reduced-density amorphous InGaZnO4 (ρ = 5.53 g cm⁻³), Ga atom (neighbours O at 1.79, 1.86, 1.91 and 1.92 Å; nearest metal Zn at 2.84 Å), sample 6, generated by quenching, no defect introduced
functional: r2SCAN meta-GGA
remark: not checked against measurements; a learned potential made the glass
Ga 1s BE shift (initial state only) vs. mean Ga BE of the defect-free film: 0.27 eV